Simulation summary

[HSE06] Li2HgSnSeTe3 (space group Cm), +1.6% uniaxial strain along [010]: calculated band gap = 1.19 eV
[r2SCAN] Cs₃RbNa₂Sb₂ (space group P3m1, trigonal): lowest optical phonon at the zone centre (negative if imaginary) = 31.40 cm⁻¹
[SevenNet-l3i5 (machine-learned potential)] Ba₂CuO₂F₂ (space group I4/mmm, tetragonal), [110]–[001] shear strain: +5.4%: energy relative to the unstrained cell = 3.835 meV/atom, shear stress = 1.374 GPa
[HSE06] Cs₃BrI₂ (space group P3̄m1, trigonal): volume = 56.2 Å³/atom
[LDA+U] CoNiTe2O2 (space group P4mm), -2.4% biaxial strain in the (001) plane: net moment = 0.55 μB/atom
[HSE06] LaTaO₄ (space group C2/c, monoclinic): calculated band gap = 5.69 eV
[HSE06+D3] PdSe2Br6 (space group P-1), at 4 GPa: calculated band gap = 2.04 eV
[r2SCAN] MoRu₄Co (space group R3, rhombohedral), -0.8% (0001) biaxial strain: lowest optical phonon at the zone centre (negative if imaginary) = 147.8 cm⁻¹
[r2SCAN] Ta2Co3Cu (space group R-3m): lowest optical phonon at the zone centre (negative if imaginary) = -74.82 cm⁻¹
[HSE06] FrCs₃I₄ (space group Cmmm, orthorhombic): energy of formation = -1.75 eV/atom
[rVV10] ZrWS3Te (space group P3m1): volume = 22.7 Å³/atom
[r2SCAN] NaSbTe₂ (space group P4mm, tetragonal): energy of formation = -0.51 eV/atom
[r2SCAN] Cs₂TeCl₄I₂ (space group I4/mmm, tetragonal), P = 3 GPa: lowest optical phonon at the zone centre (negative if imaginary) = 29.35 cm⁻¹, mean electronic relative permittivity = 4.761, long-wavelength refractive index (mean over directions) = 2.182
[MACE-MPA-0 (machine-learned potential)] Sr₂Ca₂SiGeO₈ (space group C2, monoclinic): bulk modulus = 85 GPa
[MACE-MPA-0 (machine-learned potential)] CdSb₂ (space group I4₁22, tetragonal), -0.75% (110) biaxial strain: energy relative to the unstrained cell = 0.725 meV/atom, mean in-plane stress, positive in tension = -0.466 GPa
[LDA] YScIn₂N₄ (space group P4mm, tetragonal): mean electron mass = 0.28 m_e
[PET-OMat-S (machine-learned potential)] TiZn₆Rh (space group Fm3̄m, cubic): bulk modulus = 123 GPa
[HSE06] Cd4HgSe5 (space group R3m), at 8 GPa (remark: without LO-TO splitting): top optical phonon = 229 cm-1
[r2SCAN] Sr2Zn (space group I4/mmm) (remark: doubtful): density of states within about 0.2 eV of the Fermi level = 0.838 states/eV per atom, mean Fermi velocity = 4.143 10⁵ m/s
[PBEsol+SOC] Hf₂VPd₂ (space group I4/mmm, tetragonal) (remark: doubtful: the run may have ended in a false, metastable or unconverged electronic or spin state): net moment = 0.00 μB/atom
[r2SCAN+rVV10] TiTa₇ (space group P4/mmm, tetragonal): density of states within about 0.2 eV of the Fermi level = 1.429 states/eV per atom
[HSE06] VMnAl₂ (space group F4̄3m, cubic), under uniaxial strain of -2% in the [110] direction: volume = 12.5 Å³/atom
[r2SCAN] Li₅AuCu₄ (space group Cmmm, orthorhombic): energy of formation = -0.12 eV/atom
[PBEsol] antiperovskite Lu₃AlC: lowest optical phonon at the zone centre (negative if imaginary) = 81.07 cm⁻¹
[PBEsol+D3] RbPbSbCl₆ (space group P312, trigonal) (remark: doubtful: it relaxed to a cell whose proportions differ from the given one's by over 8%; without LO-TO splitting): top optical phonon = 247 cm-1
[SevenNet-0 (machine-learned potential)] Ni₂PtPd (space group P4/mmm, tetragonal): lowest optical phonon at the zone centre (negative if imaginary) = 103.8 cm⁻¹
[r2SCAN] LaSc₃Se₄O₄ (space group C2, monoclinic): mean distance from Sc to its 4 nearest neighbours = 2.174 Å, mean distance from La to its 4 nearest neighbours = 2.415 Å
[r2SCAN] LaSeF (space group R3̄m, rhombohedral), lattice parameters set to LaSF values: mean distance to the nearest neighbour = 2.685 Å, mean distance from the Se site to its 4 nearest neighbours = 2.897 Å
[GW (G₀W₀@HSE06)] InAl₃P₄ (space group P4̄m2, tetragonal), P = 1 GPa: calculated smallest direct gap = 2.579 eV
[r2SCAN] SrAg₂Si₂ (space group I4/mmm, tetragonal), lattice parameters set to SrAg₂Zn₂ values: density of states within about 0.2 eV of the Fermi level = 0.335 states/eV per atom, Drude plasma energy (mean over directions) = 5.378 eV, Drude plasma energy (in the basal plane) = 4.794 eV, Drude plasma energy (along c) = 6.387 eV, resistivity times mean free path, ρλ (mean over directions) = 14.54 10⁻¹⁶ Ω m², resistivity times mean free path, ρλ (in the basal plane) = 17.85 10⁻¹⁶ Ω m²
[LDA] Mn₈SeTe₇ (space group P3m1, trigonal) (remark: not the ground state): largest spin moment on one atom = 4.863 μB
[PET-MAD-S 1.6 (machine-learned potential)] Ti₃Mo₃IrCu (space group R3, rhombohedral): elastic constant C44 = 95.27 GPa, Poisson's ratio (Hill average) = 0.304, longitudinal speed of sound in a polycrystal = 5.553 km/s, transverse speed of sound in a polycrystal = 2.944 km/s, elastic Debye temperature = 397.1 K